clean Ru(0001), N atom (bonded to 2 C and Si, and to Ru of the surface; one of 2 alike) of intact adsorbed SiMe2(NMe2)2, coverage 0.99 per nm²; r2SCAN+rVV10; shortest bond length N-C 1.48 Å; longest bond length N-C 1.49 Å; bond length N-Si 1.80 Å; bond length N-Ru (to the surface) 2.31 Å; height above the adsorbate-free surface's top heavy atom 2.4 Å